{"compound": "Ni2CuLi3O6", "space_group": "C2/m, no. 12", "method": "r2SCAN+U", "atomic volume [A^3/atom]": 8.4}
{"compound": "FePd2Cu2", "space_group": "C2/m", "method": "r²SCAN", "atomic volume [A^3/atom]": 13.1}
{"compound": "CrK3H7", "space_group": "Fmm2, no. 42", "method": "r²SCAN", "atomic volume [A^3/atom]": 13.7}
{"compound": "TlTe2O6", "space_group": "Fd-3m, no. 227", "method": "r²SCAN", "atomic volume [A^3/atom]": 15.6}
{"compound": "BaWP2O8", "space_group": "C2/m, no. 12", "method": "r2SCAN+U", "atomic volume [A^3/atom]": 14.2}
{"compound": "Zn2Au6Mg", "space_group": "P-3m1, no. 164", "method": "r²SCAN", "atomic volume [A^3/atom]": 16.7}
{"compound": "C10H12Br4O", "space_group": "P21, no. 4", "method": "r2SCAN+rVV10", "atomic volume [A^3/atom]": 11.6}
{"compound": "C7H5CdN3S2", "space_group": "P21/c", "method": "r2SCAN+rVV10", "atomic volume [A^3/atom]": 13.0}
{"compound": "PuAgRb2Br6", "space_group": "P21/c, no. 14", "method": "r2SCAN+U", "atomic volume [A^3/atom]": 35.0}
{"compound": "AcIBr2", "space_group": "Cmcm, no. 63", "method": "r2SCAN+rVV10", "atomic volume [A^3/atom]": 33.9}
{"compound": "InScNa2Si4O12", "space_group": "C2, no. 5", "method": "r²SCAN", "atomic volume [A^3/atom]": 11.5}
{"compound": "AuTl2Br5", "space_group": "C2/m, no. 12", "method": "r2SCAN+rVV10", "atomic volume [A^3/atom]": 31.1}
{"compound": "SnRuCoV", "space_group": "F-43m, no. 216", "method": "r²SCAN", "atomic volume [A^3/atom]": 14.3}
{"compound": "Sr2In3Al", "space_group": "Cm", "method": "r²SCAN", "atomic volume [A^3/atom]": 28.6}
{"compound": "RhCeSi3", "space_group": "I4mm, no. 107", "method": "r²SCAN", "atomic volume [A^3/atom]": 17.5}
{"compound": "La2Rh3PdSb4", "space_group": "P-4m2", "method": "r²SCAN", "atomic volume [A^3/atom]": 22.1}
{"compound": "Be5Ir", "space_group": "F-43m, no. 216", "method": "r²SCAN", "atomic volume [A^3/atom]": 8.7}
{"compound": "Nb2As", "space_group": "Pmma, no. 51", "method": "r²SCAN", "atomic volume [A^3/atom]": 17.1}
{"compound": "CaLaPtGe2", "space_group": "C2/m", "method": "r²SCAN", "atomic volume [A^3/atom]": 23.7}
{"compound": "ThTl3Sb3Se8", "space_group": "R-3m, no. 166", "method": "r2SCAN+rVV10", "atomic volume [A^3/atom]": 30.2}
{"compound": "C14H18Ag2Br4N2", "space_group": "P21/c, no. 14", "method": "r2SCAN+rVV10", "atomic volume [A^3/atom]": 12.1}
{"compound": "AlGa3Zn4La2", "space_group": "P-4m2, no. 115", "method": "r²SCAN", "atomic volume [A^3/atom]": 19.5}
{"compound": "Sb2XeF14", "space_group": "P-1", "method": "r2SCAN+rVV10", "atomic volume [A^3/atom]": 14.4}
{"compound": "V4Ni2C", "space_group": "Fd-3m", "method": "r²SCAN", "atomic volume [A^3/atom]": 11.4}